Computed values

Crystal  System  Method  Remark  ¹⁷O quadrupolar coupling constant C_Q [MHz]
low-density a-InGaZnO$_4$ (ρ = 5.24 g/cm³)  O atom (bonded to 3 In at 2.09 to 2.16 Å), quenched structure 8, no defects  HSE06 on r2SCAN geometries  such values missed their lab check; a learned potential made the glass  5.07